Formula, System, Method, Remark, Result
"vacant O site with 2 N occupying 2 adjacent O sites, near the amorphous SiO2/amorphous InGaZnO4 interface", "in the amorphous InGaZnO4, 1.2 Å away from interface 2", TASK, one site in one model; the glass itself may hold the carrier; the same calculation in HSE06 missed its lab check, transition level above valence band of amorphous InGaZnO4 (0/-2) 2.05 eV
an O vacancy with added H near the interface of amorphous Al2O3 on amorphous InGaZnO4, 2.4 Å into the amorphous InGaZnO4 from interface 1, HSE06 hybrid DFT, one site in one model; a metastable level; the glass itself may hold the carrier; the passivant doesn't stay bonded at the defect; its depth differs with its charge; this method missed its lab check, transition level above valence band of amorphous InGaZnO4 (+2/+1) 0.74 eV